formula & symmetry & method & result \\
\hline
ZrI2Cl & Amm2 & r²SCAN+rVV10 & distance between the nearest zirconium and chlorine atoms 2.58 Å; distance between the nearest zirconium and iodine atoms 2.87 Å \\
Ag2Zn & I4/mmm & r2SCAN meta-GGA & shear modulus G 26.5 GPa; modulus of elasticity in tension 73.4 GPa; Poisson's ratio 0.38; density ρ 9.64 g/cc; B 105 GPa; AU 4.0 \\
ScTa4C5 & R-3m & r2SCAN meta-GGA & B0 298 GPa \\
Ca2Rh3AlSi4 & P-4m2 & r2SCAN meta-GGA & 450 nm reflectance 41 %; 550 nm reflectance 50 %; 633 nm reflectance 67 %; 650 nm reflectance 68 % \\
Ca2SnSbO6 & P21/m & r2SCAN meta-GGA & density ρ 5.39 g/cc \\
Ta3Nb4Ni6 & R-3m & r2SCAN meta-GGA & Ta 5d PDOS per atom integrated over occupied states 4.1; occupied Ta 5d band center relative to the Fermi level -2.47 eV; Nb 4d PDOS per atom integrated over occupied states 4.3; occupied Nb 4d band center relative to the Fermi level -2.31 eV; Ni 3d PDOS per atom integrated over occupied states 8.7; occupied Ni 3d band center relative to the Fermi level -2.45 eV \\
Rb2MnF6 & Fm-3m & GW (G0W0@r²SCAN) & calculated min. direct gap 7.22 eV; calculated band gap with SOC 7.21 eV; VBM splitting between the two spin channels 1.16 eV; energy separation between the spin-up and spin-down conduction band minima 0.11 eV; QP weight at the VBM 0.76; quasiparticle renormalization factor Z at the CBM 0.77 \\
RhIr3Ge4 & Pm & r2SCAN meta-GGA & atomic volume 15.5 Å³ per atom \\